| crystal | symmetry | method | MAE density [MJ/m³] | magnetocrystalline anisotropy energy [meV per magnetic atom] | spin magnetization [T] |
|---|---|---|---|---|---|
| Cr-Co-Ir compound CrCo2Ir | No. 123 | r2SCAN with spin–orbit coupling | 6.98 | 0.71 | 0.18 |